## solid Mg(thf)(C5H5)2, molecular crystal, space group C2/c, 2 formula units per primitive cell
rev-vdW-DF2 results
volumetric mass density: 1.282 g/cm3
lattice parameter (unique axis): 9.633 Å
lowest zone-centre optical phonon wavenumber: 39 cm⁻¹

## wurtzite-type ZnO with sodium substituted on 16.7% and boron on 16.7% of the cation sites, zero stress, one Zn32Na8B8O48 special quasirandom structure (SQS)
r2SCAN+rVV10 results
mass per unit volume: 4.791 g/cm3
effective frequency of polar phonons polarised perpendicular to c: 371 cm⁻¹
effective polar phonon frequency along c: 382 cm⁻¹

## tetragonal (P42/nmc) Hf0.5Zr0.5O2 co-doped with 6.25 at.% Zn and 6.25 at.% W (cation basis), zero stress, one Hf14Zr14Zn2W2O64 special quasirandom structure (SQS)
r2SCAN+rVV10 results
remark: the tetragonal cell is distorted, and is tetragonal only on average
mass per unit volume: 8.219 g/cm3

## intermetallic Zr3Al in Pm-3m, random substitution of aluminum by zirconium, Al-site fraction 23%, overall site fraction 5.8/100
GGA-PBEsol results
mass per unit volume: 6.29 g/cm3
volume change relative to the perfect crystal with the same number of lattice sites (uncertainty at least 0.5 percentage points): 2.7 %

## RhAl in Pm-3m, randomly placed Si atoms on Al sites, 2.8 per 100 lattice sites, or 6% of the Al sites
GGA-PBEsol results
mass per unit volume: 8.23 g/cm3
volume change relative to the perfect crystal with the same number of lattice sites (uncertainty at least 0.5 percentage points): 0.0 %

## solid phase of Nd(iPr-guan)3, molecular solid, C2/c, 4 f.u. per primitive cell
rev-vdW-DF2 results
volumetric mass density: 1.281 g/cm3
lattice parameter (unique axis): 12.644 Å

## tantalum in Im-3m, random substitution of tantalum by bromine, 3.0 for every 100 atomic sites of the perfect crystal
GGA-PBEsol results
mass per unit volume: 16.8 g/cm3
volume change relative to the perfect crystal with the same number of lattice sites (uncertainty at least 0.5 percentage points): 0.3 %

## Nb3Al in Pm-3n, antisite disorder, long-range order parameter 0.75, where 1 is ordered and 0 random
GGA-PBEsol results
mass per unit volume: 7.34 g/cm3
volume change relative to the perfect crystal with the same number of lattice sites (uncertainty at least 0.5 percentage points): 0.4 %

## amorphous Ru50Zr50
r²SCAN results
remark: not checked against measurements; a learned potential made the glass
density: 8.82 g/cm³
rough bulk modulus: 170 GPa

## rhodium in Fm-3m, random substitution of rhodium by iodine, 2.9 for every 100 atomic sites of the perfect crystal
GGA-PBEsol results
mass per unit volume: 12.6 g/cm3
volume change relative to the perfect crystal with the same number of lattice sites (uncertainty at least 0.5 percentage points): 1.7 %

## solid Cr(C7H5N)2 (C7H5N has SMILES N#Cc1ccccc1), molecular solid, P21/c, 4 f.u. per primitive cell
rev-vdW-DF2 results
volumetric mass density: 1.664 g/cm3
lattice parameter (unique axis): 12.048 Å
lowest zone-centre optical phonon wavenumber: 31 cm⁻¹

## solid Al2(CH2SiMe3)4(dmae)2 (CH2SiMe3 has SMILES C[Si](C)(C)[CH2-]), molecular solid, C2/c, 2 f.u. per primitive cell, assumed isostructural with the indium analogue
rev-vdW-DF2 results
volumetric mass density: 1.085 g/cm3
lattice parameter (unique axis): 17.301 Å